First-principles data

[DFT (r2SCAN)] La3Os2O10 (C2/m), (111) face, terminated by a half layer of O, with O, O, La, OsO, O and O beneath, from the bulk band edges: EA = 4.88 eV
[PBE0] HfZrO4 (Pc), Mg on Hf's site next to W on Hf's site, an ordered alloy: (0/1+) donor level above the valence band = 1.21 eV, (1−/0) acceptor level above the valence band = 3.82 eV, (2−/1−) double acceptor level above the valence band = 4.25 eV, (3−/2−) triple acceptor level above the valence band = 5.33 eV
[DFT (r2SCAN)] dinickel boride (Ni2B) (I4/mcm), dilute Cu dopant (remark: it replaces Ni): solution enthalpy at the solid solubility limit = 0.22 eV, volume difference relative to the pure host = 1.2 Å³ per solute atom
[RPA+ on r2SCAN's orbitals] AlN, B migration by the interstitial mechanism, wurtzite, charge -1, unpaired electrons: 2 (remark: If the spin changes on the way, to 0 unpaired electrons, the barrier in r2SCAN could be as low as 0.70 eV; In HSE06 the form with 0 unpaired electrons is 0.08 eV lower, and its own barrier is 0.64 eV; this method missed its lab check): energy barrier for diffusion within the (0 0 1) plane = 1.97 eV
[r2SCAN with HSE06 band edges] Ca3In2Si3O12 (Ia-3d), calcium-on-indium antisite, at the allowed chemical potentials that minimize its formation energy: defect formation energy ΔHD,q (q = +1, EF = EV) = 1.43 eV, defect formation energy ΔHD,q (q = 0, EF = EV) = 1.79 eV, defect formation energy ΔHD,q (q = -1, EF = EV) = 3.26 eV
[DD-RSH-CAM] HgBeS2 (I-42d), aluminum atom occupying a beryllium lattice site: (0/1+) donor level above the valence band = 2.83 eV, (0/1+) donor level below the conduction band = 0.02 eV
[DFT (r2SCAN)] Ho2NiSn6 (Cmmm), (110) surface, ending in Sn over Ho: surface energy γ = 0.95 J/m²
[r2SCAN with HSE06 band edges] stannite-type copper cadmium tin selenide, copper-on-tin antisite, at the allowed chemical potentials that minimize its formation energy (remark: further charges may be stable): defect formation energy at mid-gap = 1.25 eV